Calculated properties

amorphous In-Zn-O with In:Zn = 1:5, Zn atom (neighbours O at 1.91, 1.94 and 1.96 Å; H at 1.67 Å; nearest metal Zn at 2.76 Å; 1.67 Å from the defect) at interstitial H (charge -1; as H on metal; nearest metals Zn at 1.7 Å, Zn at 1.7 Å, Zn at 1.9 Å, Zn at 3.1 Å and Zn at 3.2 Å) | HSE06 ΔSCF on r2SCAN geometries (remark: not checked against measurements; a learned potential made the glass; usually not the lowest form at this charge; without the cell's charged background, about 0.2 eV higher per unit of positive charge) | zinc 2p core-level binding energy minus its mean value in the film without defects: 0.48 eV
amorphous indium gallium zinc oxide with an atomic ratio of In:Ga:Zn = 4:1:1, Zn atom (neighbours O at 1.89, 2.00, 2.02 and 2.06 Å; nearest metal In at 2.98 Å; 3.1 Å from the defect) at an O vacancy (charge +2; the missing O was bonded to 2 In and 1 Ga; nearest metals In at 2.0 Å, Ga at 2.1 Å, In at 2.7 Å, Zn at 3.1 Å and Ga at 3.1 Å) | r2SCAN ΔSCF (remark: not checked against measurements; a learned potential made the glass; without the cell's charged background, about 0.2 eV higher per unit of positive charge) | zinc 2p core-level binding energy minus its mean value in the film without defects: 0.23 eV
amorphous Ga-Zn-O with Ga:Zn = 5:1, metal with a share of the trapped electrons at interstitial H (charge -1; with two electrons trapped on metals) | r2SCAN ΔSCF (remark: not checked against measurements; a learned potential made the glass; without the cell's charged background, about 0.2 eV higher per unit of positive charge; some sites may ionize in a larger cell; most sites include a lasting rearrangement of the glass) | average Zn 2p chemical shift at 9 zinc sites from the mean zinc binding energy in the defect-free film: -0.09 eV | min. ΔBE(Zn 2p) (9 Zn sites, vs. mean Zn BE of the defect-free film): -0.68 eV | XPS binding-energy shift of Zn 2p from the zinc average in the defect-free film (highest value among 9 sites where the probed atom is Zn): 0.76 eV
sphalerite (ZnS), point defect Na_{Zn}, charge -1, atom: Zn with 4 S at 2.28 to 2.35 Å, 3.8 Å from the defect | HSE06 ΔSCF on r2SCAN geometries (remark: such values missed their lab check, which had only other elements) | ΔBE(Zn 2p) vs. defect-free bulk: -0.46 eV
amorphous indium gallium zinc oxide with an atomic ratio of In:Ga:Zn = 1:1:4, Zn atom (with a share of the trapped electrons; neighbours O at 2.03, 2.03 and 2.10 Å; nearest metal Ga at 2.49 Å; 1.74 Å from the defect) at an O vacancy holding one H (charge -1; as H on metal; the missing O was bonded to 1 Ga and 2 Zn; nearest metals Ga at 1.6 Å, Zn at 1.7 Å, Zn at 2.3 Å, Zn at 3.1 Å and Zn at 3.2 Å) | r2SCAN ΔSCF (remark: not checked against measurements; a learned potential made the glass; metals trap two of the electrons, and in HSE06 such forms are almost never as stable as charge +1; without the cell's charged background, about 0.2 eV higher per unit of positive charge) | zinc 2p core-level binding energy minus its mean value in the film without defects: -0.01 eV
amorphous indium gallium zinc oxide with an atomic ratio of In:Ga:Zn = 3:1:2, metal atom (of those within 4 Å) whose 1s level changes most at interstitial H (charge +1) | r2SCAN ΔSCF (remark: not checked against measurements; a learned potential made the glass; without the cell's charged background, about 0.2 eV higher per unit of positive charge; some sites include a lasting rearrangement of the glass) | average Zn 2p chemical shift at 11 zinc sites from the mean zinc binding energy in the defect-free film: 0.12 eV | min. ΔBE(Zn 2p) (11 Zn sites, vs. mean Zn BE of the defect-free film): -0.49 eV | XPS binding-energy shift of Zn 2p from the zinc average in the defect-free film (highest value among 11 sites where the probed atom is Zn): 0.48 eV | avg. ΔBE(Zn 2p) (7 sites bonded to 4 O, vs. mean Zn BE of the defect-free film): 0.14 eV | avg. ΔBE(Zn 2p) (4 sites bonded to 5 O, vs. mean Zn BE of the defect-free film): 0.07 eV
amorphous Ga-Zn-O with Ga:Zn = 1:5, Zn atom (neighbours O at 1.88, 1.89 and 1.93 Å; nearest metal Zn at 2.64 Å; 2.19 Å from the defect) at an O vacancy (charge +2; the missing O was bonded to 1 Ga and 2 Zn; nearest metals Zn at 2.2 Å, Zn at 2.3 Å, Ga at 2.7 Å, Ga at 3.1 Å and Zn at 3.3 Å) | LAK ΔSCF on r2SCAN geometries (remark: not checked against measurements; a learned potential made the glass; includes a lasting rearrangement of the glass; without the cell's charged background, about 0.2 eV higher per unit of positive charge) | zinc 2p core-level binding energy minus its mean value in the film without defects: 0.90 eV
amorphous In-Zn-O with In:Zn = 2:1, Zn atom (with a share of the trapped electrons; neighbours O at 1.97, 2.07 and 2.14 Å; nearest metal In at 2.60 Å; 1.72 Å from the defect) at an O vacancy (charge 0; the missing O was bonded to 1 In and 2 Zn; nearest metals Zn at 1.7 Å, In at 1.8 Å, Zn at 2.4 Å, In at 3.5 Å and In at 3.5 Å) | LAK ΔSCF on r2SCAN geometries (remark: not checked against measurements; a learned potential made the glass; includes a lasting rearrangement of the glass) | zinc 2p core-level binding energy minus its mean value in the film without defects: 0.26 eV
amorphous indium gallium zinc oxide with an atomic ratio of In:Ga:Zn = 1:3:6, Zn atom (neighbours O at 1.83, 1.89 and 1.99 Å; nearest metal Zn at 2.82 Å; 2.47 Å from the defect) at an O vacancy (charge +2; the missing O was bonded to 1 Ga and 3 Zn; nearest metals Zn at 2.0 Å, Zn at 2.5 Å, Zn at 2.8 Å, Zn at 2.8 Å and Ga at 3.0 Å) | HSE06 ΔSCF on r2SCAN geometries (remark: not checked against measurements; a learned potential made the glass; includes a lasting rearrangement of the glass; without the cell's charged background, about 0.2 eV higher per unit of positive charge) | zinc 2p core-level binding energy minus its mean value in the film without defects: 1.16 eV
amorphous SiO2 on amorphous InGaZnO4, Zn atom (bonded to 4 O at 1.88 to 2.05 Å; 2.5 Å from the defect's centre; 0.6 Å into the amorphous InGaZnO4 from the interface) at interstitial H (charge +1; 0.6 Å into the amorphous SiO2 from the interface) in a stack | PBEsol ΔSCF on HSE06 geometries (remark: atoms' shifts narrowly missed their lab check; one small model of the interface) | Zn 2p binding energy shift with respect to the same atom without the defect: 1.02 eV | Zn 2p ΔBE, initial-state part (with defect minus without, same atom): 0.97 eV | core-hole screening contribution to the Zn 2p shift with respect to the same atom in the absence of the defect: 0.05 eV
amorphous In-Zn-O with In:Zn = 1:1, Zn atom (with a share of the trapped electrons; neighbours O at 1.92, 2.00 and 2.16 Å; nearest metal In at 2.63 Å; 1.57 Å from the defect) at an O vacancy with one H 4.1 Å away (charge -1; as H on metal; the missing O was bonded to 2 In and 2 Zn; the metals nearest to the vacant site are Zn at 1.6 Å, In at 1.8 Å, In at 2.5 Å, In at 3.1 Å and Zn at 3.3 Å) | r2SCAN ΔSCF (remark: not checked against measurements; a learned potential made the glass; metals trap two of the electrons, and in HSE06 such forms are almost never as stable as charge +1; without the cell's charged background, about 0.2 eV higher per unit of positive charge) | zinc 2p core-level binding energy minus its mean value in the film without defects: 0.23 eV
amorphous In-Ga-Zn oxide (In:Ga:Zn = 5:1:6), Zn atom (neighbours O at 1.93, 1.97 and 2.04 Å; H at 1.71 Å; nearest metal Zn at 2.93 Å; 1.71 Å from the defect) at an O vacancy holding one H (charge -1; as H on metal; the missing O was bonded to 4 Zn; nearest metals Zn at 1.8 Å, Zn at 1.9 Å, Zn at 2.1 Å, Zn at 2.1 Å and Ga at 3.5 Å) | HSE06 ΔSCF on r2SCAN geometries (remark: not checked against measurements; a learned potential made the glass; it may ionize in a larger cell; metals trap two of the electrons, and in HSE06 such forms are almost never as stable as charge +1; without the cell's charged background, about 0.2 eV higher per unit of positive charge) | zinc 2p core-level binding energy minus its mean value in the film without defects: 0.11 eV
amorphous In-Zn-O with In:Zn = 1:2, Zn atom (neighbours O at 1.93, 1.99, 2.15 and 2.38 Å; H at 1.68 Å; nearest metal Zn at 2.62 Å; 1.68 Å from the defect) at an O vacancy holding two H (charge 0; as two H on metals; the missing O was bonded to 2 In and 2 Zn; nearest metals In at 2.1 Å, Zn at 2.2 Å, Zn at 2.4 Å, In at 2.8 Å and Zn at 3.0 Å) | r2SCAN ΔSCF (remark: not checked against measurements; a learned potential made the glass; includes a lasting rearrangement of the glass) | zinc 2p core-level binding energy minus its mean value in the film without defects: 0.23 eV
amorphous In-Zn-O with In:Zn = 1:3, Zn atom (neighbours O at 1.94 and 1.99 Å; H at 1.59 and 1.74 Å; nearest metal Zn at 2.83 Å; 1.59 Å from the defect) at an O vacancy holding two H (charge 0; as two H on metals; the missing O was bonded to 4 Zn; nearest metals Zn at 1.7 Å, Zn at 2.0 Å, Zn at 2.5 Å, Zn at 3.1 Å and Zn at 3.4 Å) | LAK ΔSCF on r2SCAN geometries (remark: not checked against measurements; a learned potential made the glass; includes a lasting rearrangement of the glass) | zinc 2p core-level binding energy minus its mean value in the film without defects: 0.11 eV
amorphous indium gallium zinc oxide with an atomic ratio of In:Ga:Zn = 2:1:3, Zn atom (neighbours O at 1.84, 1.85 and 1.96 Å; nearest metal In at 3.03 Å; 2.2 Å from the defect) at an O vacancy (charge +2; the missing O was bonded to 1 Ga and 3 Zn; nearest metals Zn at 2.2 Å, Ga at 2.2 Å, Zn at 2.2 Å, Zn at 2.6 Å and Ga at 3.2 Å) | r2SCAN ΔSCF (remark: not checked against measurements; a learned potential made the glass; includes a lasting rearrangement of the glass; without the cell's charged background, about 0.2 eV higher per unit of positive charge) | zinc 2p core-level binding energy minus its mean value in the film without defects: 0.53 eV
all-amorphous Al2O3-on-InGaZn4O7 stack, Zn atom (bonded to 4 O at 1.91 to 2.15 Å; 2.1 Å from the defect's centre; 0.1 Å into the amorphous Al2O3 from the interface) at an O vacancy (charge +2; 1.0 Å into the amorphous InGaZn4O7 from the interface) in a stack | HSE06 ΔSCF (remark: atoms' shifts narrowly missed their lab check; one small model of the interface; includes a wider rearrangement of the stack; includes this model's interface dipole) | Zn 2p XPS peak shift toward higher binding energy from the average position inside the amorphous InGaZn4O7 before the defect is introduced: 1.32 eV
amorphous indium gallium zinc oxide with an atomic ratio of In:Ga:Zn = 3:2:1, Zn atom (with a share of the trapped electrons; neighbours O at 1.94, 2.04 and 2.21 Å; nearest metal Ga at 2.51 Å; 1.56 Å from the defect) at an O vacancy (charge 0; the missing O was bonded to 1 Ga and 3 Zn; nearest metals Zn at 1.6 Å, Ga at 1.7 Å, Zn at 2.3 Å, Zn at 2.5 Å and In at 3.2 Å) | r2SCAN ΔSCF (remark: not checked against measurements; a learned potential made the glass) | zinc 2p core-level binding energy minus its mean value in the film without defects: -0.16 eV
amorphous indium gallium zinc oxide with an atomic ratio of In:Ga:Zn = 2:1:2, Zn atom (neighbours O at 1.90, 1.94 and 2.06 Å; H at 1.60 Å; nearest metal Ga at 2.93 Å; 1.6 Å from the defect) at interstitial H (charge -1; as H on metal; nearest metals Zn at 1.6 Å, Ga at 1.8 Å, In at 2.8 Å, In at 3.1 Å and In at 3.3 Å) | r2SCAN ΔSCF (remark: not checked against measurements; a learned potential made the glass; usually not the lowest form at this charge; without the cell's charged background, about 0.2 eV higher per unit of positive charge) | zinc 2p core-level binding energy minus its mean value in the film without defects: -0.13 eV
amorphous Ga-Zn oxide (Ga:Zn = 1:2), Zn atom (with a share of the trapped electrons; neighbours O at 2.02, 2.12 and 2.18 Å; nearest metal Ga at 2.40 Å; 1.76 Å from the defect) at an O vacancy holding one H (charge -1; as H on metal; the missing O was bonded to 2 Ga and 1 Zn; nearest metals Zn at 1.8 Å, Ga at 1.9 Å, Ga at 2.1 Å, Zn at 2.7 Å and Ga at 3.4 Å) | LAK ΔSCF on r2SCAN geometries (remark: not checked against measurements; a learned potential made the glass; metals trap two of the electrons, and in HSE06 such forms are almost never as stable as charge +1; without the cell's charged background, about 0.2 eV higher per unit of positive charge) | zinc 2p core-level binding energy minus its mean value in the film without defects: 0.31 eV
amorphous indium gallium zinc oxide with an atomic ratio of In:Ga:Zn = 1:1:2, Zn atom (neighbours O at 1.94, 1.99 and 2.04 Å; H at 1.64 Å; nearest metal Zn at 2.70 Å; 1.64 Å from the defect) at an O vacancy with one H 2.1 Å away (charge -1; as H on metal; the missing O was bonded to 2 Ga and 1 Zn; the metals nearest to the vacant site are Ga at 1.4 Å, Ga at 1.4 Å, Zn at 2.1 Å, In at 3.1 Å and Zn at 3.1 Å) | HSE06 ΔSCF on r2SCAN geometries (remark: not checked against measurements; a learned potential made the glass; metals trap two of the electrons, and in HSE06 such forms are almost never as stable as charge +1; without the cell's charged background, about 0.2 eV higher per unit of positive charge) | zinc 2p core-level binding energy minus its mean value in the film without defects: -0.23 eV
all-amorphous HfO2-on-In3GaZn2O8 stack, Zn atom (bonded to 4 O at 1.96 to 2.08 Å; 2.0 Å from the defect's centre; 0.1 Å into the amorphous In3GaZn2O8 from the interface) at an O vacancy (charge +2; 0.4 Å into the amorphous HfO2 from the interface) in a stack | r2SCAN ΔSCF on HSE06 geometries (remark: atoms' shifts narrowly missed their lab check; one small model of the interface; includes a wider rearrangement of the stack; atoms move off their sites) | Zn 2p XPS peak shift toward higher binding energy from the average position inside the amorphous In3GaZn2O8 before the defect is introduced: 0.68 eV
amorphous Ga-Zn-O with Ga:Zn = 2:1, Zn atom (with a share of the trapped electrons; neighbours O at 1.98, 2.08 and 2.16 Å; H at 2.02 Å; nearest metal Ga at 2.60 Å; 1.64 Å from the defect) at an O vacancy with one H 2.0 Å away (charge -1; as H on metal; the missing O was bonded to 2 Ga and 2 Zn; the metals nearest to the vacant site are Ga at 1.5 Å, Zn at 1.6 Å, Ga at 2.0 Å, Zn at 2.7 Å and Zn at 2.8 Å) | HSE06 ΔSCF on r2SCAN geometries (remark: not checked against measurements; a learned potential made the glass; metals trap two of the electrons; without the cell's charged background, about 0.2 eV higher per unit of positive charge) | zinc 2p core-level binding energy minus its mean value in the film without defects: -0.27 eV
amorphous InGaZnO4, Zn atom (with a share of the trapped electrons; neighbours O at 2.06, 2.16, 2.17 and 2.26 Å; nearest metal Ga at 2.60 Å; 1.94 Å from the defect) at an O vacancy holding one H (charge -1; as H on metal; the missing O was bonded to 2 Ga and 1 Zn; nearest metals Ga at 1.4 Å, Zn at 1.9 Å, Ga at 2.3 Å, Ga at 3.0 Å and Zn at 3.4 Å) | HSE06 ΔSCF on r2SCAN geometries (remark: not checked against measurements; a learned potential made the glass; it may ionize in a larger cell; metals trap two of the electrons, and in HSE06 such forms are almost never as stable as charge +1; without the cell's charged background, about 0.2 eV higher per unit of positive charge) | zinc 2p core-level binding energy minus its mean value in the film without defects: -0.53 eV
amorphous In-Ga-Zn oxide (In:Ga:Zn = 1:3:2), Zn atom (with a share of the trapped electrons; neighbours O at 1.98, 2.02 and 2.10 Å; nearest metal Ga at 2.47 Å; 1.61 Å from the defect) at an O vacancy with one H 3.9 Å away (charge -1; as H on metal; the missing O was bonded to 1 Ga and 3 Zn; the metals nearest to the vacant site are Ga at 1.6 Å, Zn at 1.6 Å, Ga at 2.0 Å, Ga at 3.2 Å and Ga at 3.3 Å) | LAK ΔSCF on r2SCAN geometries (remark: not checked against measurements; a learned potential made the glass; it may ionize in a larger cell; metals trap two of the electrons, and in HSE06 such forms are almost never as stable as charge +1; without the cell's charged background, about 0.2 eV higher per unit of positive charge) | zinc 2p core-level binding energy minus its mean value in the film without defects: -0.61 eV